First-principles data

1. Sc₈C₃N (R3̄m), neutral Va_N, supercell of 48 atoms: HSE06 density of states within about 0.4 eV of the Fermi energy 0.380 states/eV per atom
2. ScGe (Pnma): PBEsol density of states within about 0.4 eV of the Fermi energy 0.496 states/eV per atom
3. TlOsOCl₄, As_O in a sheet, 1 of 4 replaced: HSE12s+SOC density of states within about 0.4 eV of the Fermi energy 0.218 states/eV per atom
4. Ga₆Ni₂Co (P3̄m1), Fe_Ni, 1 of 8 replaced: PBEsol density of states within about 0.4 eV of the Fermi energy 0.525 states/eV per atom, spin polarization near the Fermi level -2.50 %, largest atomic spin magnetic moment 1.170 μB
5. ErPd2Si2 (I4/mmm): BEEF-vdW density of states within about 0.4 eV of the Fermi energy 1.191 states/eV per atom, spin polarization near the Fermi level -56.42 %, largest atomic spin magnetic moment 2.499 μB [experiment: ordered moment 8.8 μB (for Er)]
6. Mo3PbO8 (Immm): HSE06 density of states within about 0.4 eV of the Fermi energy 0.118 states/eV per atom, spin polarization near the Fermi level 97.37 %, largest atomic spin magnetic moment 1.645 μB
7. Sn₂In₄Au₃ (P3̄m1), neutral Snᵢ, supercell of 36 atoms: r2SCAN+SOC density of states within about 0.4 eV of the Fermi energy 0.324 states/eV per atom
8. PdCoGe₂Si₂ (R3m), Al_Si (4-fold site), 1 of 8 replaced: PBEsol density of states within about 0.4 eV of the Fermi energy 0.283 states/eV per atom
9. Cu₂NbZr₃ (P4/mmm): r2SCAN+SOC density of states within about 0.4 eV of the Fermi energy 1.120 states/eV per atom
10. Ba₄AsSe₂ (Cmcm): LDA density of states within about 0.4 eV of the Fermi energy 0.552 states/eV per atom
11. AlZnY₂ (Fm3̄m): r2SCAN+D3(BJ)-ATM density of states within about 0.4 eV of the Fermi energy 0.564 states/eV per atom
12. BiMgBa₂O₆ (Fm3̄m), neutral Va_Ba, supercell of 30 atoms: r²SCAN density of states within about 0.4 eV of the Fermi energy 0.875 states/eV per atom